Computed values

r2SCAN shifted to the HSE06 gap run on LiSrCuF6 [P312] finished: absorption threshold for vertical transitions at α = 1 μm⁻¹ = 4.57 eV, calculated absorption onset relative to the band gap = 0.43 eV, absorption threshold for vertical transitions at α = 10 μm⁻¹ = 4.69 eV, direct contribution to the absorption coefficient at 589 nm = 0.00 per μm, photovoltaic efficiency limit of a 0.5 μm film from direct optical transitions = 0.0 %
r2SCAN shifted to the HSE06 gap run on Na2SrSn3O8 [R3m, #160] finished: absorption threshold for vertical transitions at α = 1 μm⁻¹ = 4.07 eV, calculated absorption onset relative to the band gap = 0.52 eV, absorption threshold for vertical transitions at α = 10 μm⁻¹ = 5.11 eV, direct contribution to the absorption coefficient at 589 nm = 0.00 per μm, photovoltaic efficiency limit of a 0.5 μm film from direct optical transitions = 0.2 %